PBEsol + Kubo-Greenwood gives amorphous Ti72Al18O10 (a-Ti72Al18O10) (melt-quenched, static structure) (remark: the same calculation in r2SCAN missed its lab check on glasses; a learned potential made the glass) an electrical resistivity in the T → 0 limit of 190 μΩ·cm.
PBEsol + Kubo-Greenwood gives randomly placed Ar atoms on Ir sites in Ir [Fm-3m] (5.8 per 100 lattice sites, atoms at rest, averaged over directions) a ρ_res of 29.3 μΩ·cm and a concentration-normalised residual resistivity of the defects of 5.1 μΩ cm per % of sites.
PBEsol + Kubo-Greenwood gives amorphous Ru48Si12O40 (a-Ru48Si12O40) (melt-quenched, static structure) (remark: the same calculation in r2SCAN missed its lab check on glasses; the true value may be far higher, owing to localization; its elements have begun to separate, so it may depend on the cell's size; not fully relaxed; a learned potential made the glass) an electrical resistivity in the T → 0 limit of 321 μΩ·cm.
LDA + Kubo-Greenwood on PBEsol geometries predicts that amorphous Ti72C18N10 (a-Ti72C18N10) (melt-quenched, static structure) (remark: the same calculation in r2SCAN missed its lab check on glasses; a learned potential made the glass) has an electrical resistivity in the T → 0 limit of 189 μΩ·cm.
LDA + Kubo-Greenwood on PBEsol geometries predicts that randomly placed Al atoms on Si sites in CoSi2 [Fm-3m] (12.1 per 100 lattice sites, or 18% of the Si sites, atoms at rest, averaged over directions) has a ρ_res of 13.4 μΩ·cm and a concentration-normalised residual resistivity of the defects of 1.1 μΩ cm per % of sites.
LDA + Kubo-Greenwood on PBEsol geometries predicts that randomly placed F atoms on Si sites in NiSi2 [Fm-3m] (12.1 per 100 lattice sites, or 18% of the Si sites, atoms at rest, averaged over directions) (remark: the lattice partly rebuilt itself on relaxing; not fully relaxed) has a ρ_res of 188 μΩ·cm and a concentration-normalised residual resistivity of the defects of 16 μΩ cm per % of sites.
PBEsol + Kubo-Greenwood gives randomly placed Zn atoms on Mo sites in Mo [Im-3m] (6.0 per 100 lattice sites, atoms at rest, averaged over directions) a ρ_res of 36.3 μΩ·cm and a concentration-normalised residual resistivity of the defects of 6.0 μΩ cm per % of sites.
r2SCAN + Kubo-Greenwood on PBEsol geometries gives random substitution of copper by chlorine in Cu [Fm-3m, cubic] (concentration of 12.0 per 100 host sites, no thermal vibrations, isotropic average) (remark: the lattice partly rebuilt itself on relaxing; a cell changed shape, which a film might not allow) a ρ_res of 111 μΩ·cm and a concentration-normalised residual resistivity of the defects of 9.2 μΩ cm per % of sites.
r2SCAN + Kubo-Greenwood on PBEsol geometries gives a random distribution of aluminum vacancies in CoAl [Pm-3m, cubic] (2.8 per 100 lattice sites, i.e. 6% of the Al sublattice, ferromagnetic initialization, static lattice, directionally averaged, two-current model) (remark: the extrapolation to zero broadening is over 20% unsure; spin mixing could raise it; this functional tends to overestimate metals' moments) a ρ_res of 32.2 μΩ·cm and a concentration-normalised residual resistivity of the defects of 11 μΩ cm per % of sites.
r2SCAN + Kubo-Greenwood on PBEsol geometries predicts that amorphous Ru45Si30O25 (a-Ru45Si30O25) (melt-quenched, static structure) (remark: this method missed its lab check on glasses; the true value may be far higher, owing to localization; its elements have begun to separate, so it may depend on the cell's size; a learned potential made the glass) has an electrical resistivity in the T → 0 limit of 345 μΩ·cm.
r2SCAN + Kubo-Greenwood on PBEsol geometries predicts that random substitution of aluminum by tungsten in NiAl [Pm-3m, cubic] (Al-site fraction 12%, overall site fraction 6.1/100, no phonons, direction-averaged) has a ρ_res of 83.6 μΩ·cm and a concentration-normalised residual resistivity of the defects of 14 μΩ cm per % of sites.
LDA + Kubo-Greenwood on PBEsol geometries predicts that randomly placed Si vacancies in V3Si [Pm-3n] (6.2 per 100 lattice sites, or 25% of the Si sites, begun with parallel moments, atoms at rest, averaged over directions, two spin channels in parallel) (remark: spin mixing could raise it; may be somewhat high, as the method gives the perfect crystal a resistivity too; many defects may have changed form on relaxing) has a ρ_res of 96.5 μΩ·cm and a concentration-normalised residual resistivity of the defects of 15 μΩ cm per % of sites.